DFT results

crystal & space group & theory & formation energy from the elements [eV per atom] \\
\hline
BaTi4O9 & Pmmn & r2SCAN meta-GGA & -3.4 \\